{"compound": "HfSiO4(110) surface", "space_group": "#216", "system": "5.8 Å slab", "method": "HSE06@PBE", "computed band gap [eV]": 2.70, "measured": "bulk HfSiO4 (amorphous): band gap 6.0 eV"}
{"compound": "alpha-cristobalite SiO2(001) surface", "space_group": "#92", "system": "7.0 Å slab", "method": "PBE+D3", "computed band gap [eV]": 3.95, "measured": "bulk SiO2 (phase not stated): band gap 9.0 eV (indirect)"}